Calculated properties

| formula | system | functional | remark | (+1/0) charge transition level above the VBM of monoclinic HfO$_2$ [eV] | (-1/-2) charge transition level above the VBM of monoclinic HfO$_2$ [eV] |
|---|---|---|---|---|---|
| V_O with 2 added F near the m-HfO$_2$(001)/a-SiO$_2$ interface | depth in a-SiO$_2$ = 0.6 Å, relative to interface 1 | r2SCAN | one site in one model; a metastable level in HSE06; the same calculation in HSE06 missed its lab check | 0.25 | 4.26 |